{"compound": "Mo2TaNb3Al2C6", "space_group": "Pm", "method": "GGA-PBEsol", "enthalpy of formation [eV atom⁻¹]": -0.24}
{"compound": "PdIn", "space_group": "Pm-3m", "system": "Al substituting for In, 1 in 16", "method": "r²SCAN", "unit-cell edge length a [Å]": 3.261, "average nearest-neighbor distance at the 8-coordinate dopant site [Å]": 2.695, "ΔV_atom/V_atom [%]": -1.025}
{"compound": "PtVMoSe6", "system": "neutral Mo-on-Se antisite (next to 2 Mo and 1 Pt) in a sheet, 27-atom cell, from the pure elements", "method": "PET-MAD-S 1.6 (machine-learned potential)", "formation energy E_f [eV]": 3.44}
{"compound": "Sn5C3Ge2", "space_group": "P3m1", "method": "GGA-PBEsol", "DOS within ~0.4 eV of E_F [states/eV per atom]": 0.227}